Calculated properties

[GGA-PBEsol] Ti5Au2Al (I4/mmm), neutral Au vacancy, 32-atom cell: density of states within about 0.4 eV of the Fermi level = 1.121 states/eV per atom
[GGA-PBEsol] Nb (columbium) (Im-3m), substitutional ruthenium, 1 in every 32 substituted: density of states within about 0.4 eV of the Fermi level = 1.305 states/eV per atom
[revTPSS] Al4B4N7P (Pm): density of states within about 0.4 eV of the Fermi level = 0.102 states/eV per atom
[HSE12s] shandite-type Tl2Pd3S2: density of states within about 0.4 eV of the Fermi level = 0.386 states/eV per atom
[optB86b-vdW] Ir7Ru (Fm-3m), neutral ruthenium antisite on the iridium site (next to 12 Ir), simulation box of 32 atoms: density of states within about 0.4 eV of the Fermi level = 0.965 states/eV per atom
[rVV10] SnTiZr2S2Se6 (P1): density of states within about 0.4 eV of the Fermi level = 0.230 states/eV per atom, energy of mixing from ZrSnSSe3 and ZrTiSSe3 in the Cm structure = 4.285 meV/atom
[GGA-PBEsol] Sn3Ge2 (C2), In substituting for Sn (site 1 of 6), 1 in 18: density of states within about 0.4 eV of the Fermi level = 0.166 states/eV per atom
[HISS] Ba2In4GeSn3 (P-4m2), neutral indium antisite on the tin site (5-fold site), simulation box of 30 atoms: density of states within about 0.4 eV of the Fermi level = 0.265 states/eV per atom
[GGA-PBEsol] In8PdY2 (P4/mmm), tin at the indium position (site 1 of 3), 1 in every 24 substituted: density of states within about 0.4 eV of the Fermi level = 0.365 states/eV per atom
[GGA-PBEsol] Hf2PtSi2 (P4/mbm), neutral Pt vacancy, 40-atom cell: density of states within about 0.4 eV of the Fermi level = 0.391 states/eV per atom
[MGGAC] Ti3V2CN4 (I4mm), neutral Ti vacancy (site 3 of 3), 50-atom cell: density of states within about 0.4 eV of the Fermi level = 0.481 states/eV per atom
[HSEsol] Cr3Mn5W4Ge2Si2 (Fmm2): density of states within about 0.4 eV of the Fermi level = 0.497 states/eV per atom
[BEEF-vdW] RuPtZnAl (F-43m), neutral Al vacancy, 32-atom cell: density of states within about 0.4 eV of the Fermi level = 0.500 states/eV per atom
[HSE] In7Pd2Ca (I4/mmm), neutral palladium vacancy, simulation box of 30 atoms: density of states within about 0.4 eV of the Fermi level = 0.335 states/eV per atom
[TPSS] Ti4HfC5 (I4/m): density of states within about 0.4 eV of the Fermi level = 0.158 states/eV per atom
[optB88-vdW] GaCo4Y2Ge3 (P-4m2), silicon at the gallium position, 1 in every 4 substituted: density of states within about 0.4 eV of the Fermi level = 0.773 states/eV per atom